DFT results

Task: estimate the r2SCAN+rVV10 result for layered hexagonal ZnO doped with 25 cat% Be, held flat (clamped to the wurtzite phase's (0001) plane at -2% biaxial strain, one quasi-random Zn36Be12O48 cell).
Answer: average Bader charge of Zn 1.29 e, average Bader charge of Be 1.75 e and average Bader charge of O -1.41 e

Q: What does r2SCAN+rVV10 give for w-ZnS:Cd with Cd at 50% of cation sites (stress-free, one quasi-random Zn24Cd24S48 cell)?
A: The average Bader charge of Zn is 0.98 e, the average Bader charge of Cd is 0.93 e and the average Bader charge of S is -0.96 e.

Q: What does r2SCAN+rVV10 give for layered hexagonal ZnO doped with 8.33 cat% Cd, held flat (clamped to the wurtzite phase's (0001) plane at -1% biaxial strain, one quasi-random Zn44Cd4O48 cell)?
A: The average Bader charge of Zn is 1.30 e, the average Bader charge of Cd is 1.23 e and the average Bader charge of O is -1.30 e.

Q: What does r2SCAN+rVV10 give for zb-ZnO:Na,Al with Na on 25% and Al on 25% of cation sites (stress-free, one quasi-random Zn24Na12Al12O48 cell)?
A: The average Bader charge of Zn is 1.27 e, the average Bader charge of Al is 2.56 e, the average Bader charge of Na is 0.85 e and the average Bader charge of O is -1.49 e.

Q: What does r2SCAN+rVV10 give for layered hexagonal (held flat) Zn0.67Mg0.33O with Ce on 4.17% of the cation sites and compensating vacancies on 4.17% of the cation sites (stress-free, one quasi-random Zn28Mg16Ce2O48 cell)?
A: The average Bader charge of Zn is 1.30 e, the average Bader charge of Mg is 1.74 e, the average Bader charge of Ce is 2.29 e and the average Bader charge of O is -1.43 e.

Task: estimate the r2SCAN+rVV10 result for layered hexagonal ZnO doped with 25 cat% Cd, held flat (clamped to the wurtzite phase's (0001) plane at +3% biaxial strain, one quasi-random Zn36Cd12O48 cell).
Answer: average Bader charge of Zn 1.30 e, average Bader charge of Cd 1.23 e and average Bader charge of O -1.28 e

Q: What does r2SCAN+rVV10 give for ZnO in the NaCl (B1) structure containing 8.33% sodium and 8.33% indium on the metal sites (stress-free, one quasi-random Zn40Na4In4O48 cell)?
A: The average Bader charge of Zn is 1.33 e, the average Bader charge of In is 1.91 e, the average Bader charge of Na is 0.85 e and the average Bader charge of O is -1.34 e.

Q: What does r2SCAN+rVV10 give for zinc blende ZnO with La on 8.33% of the cation sites and compensating vacancies on 4.17% of the cation sites (stress-free, one quasi-random Zn42La4O48 cell)?
A: The average Bader charge of Zn is 1.27 e, the average Bader charge of La is 2.11 e and the average Bader charge of O is -1.29 e.

Task: estimate the r2SCAN+rVV10 result for layered hexagonal (held flat) ZnS with Mg on 41.7% of the cation sites (stress-free, one quasi-random Zn28Mg20S48 cell).
Answer: average Bader charge of Zn 1.01 e, average Bader charge of Mg 1.69 e and average Bader charge of S -1.29 e

Task: estimate the r2SCAN+rVV10 result for layered hexagonal (held flat) ZnO with Li on 8.33% of the cation sites and Al on 8.33% of the cation sites (stress-free, one quasi-random Zn40Li4Al4O48 cell).
Answer: average Bader charge of Zn 1.31 e, average Bader charge of Li 0.90 e, average Bader charge of Al 2.58 e and average Bader charge of O -1.38 e

Task: estimate the r2SCAN+rVV10 result for layered hexagonal (held flat) Zn0.67Mg0.33O with Ga on 8.33% of the cation sites and compensating vacancies on 4.17% of the cation sites (stress-free, one quasi-random Zn26Mg16Ga4O48 cell).
Answer: average Bader charge of Zn 1.30 e, average Bader charge of Mg 1.74 e, average Bader charge of Ga 1.94 e and average Bader charge of O -1.45 e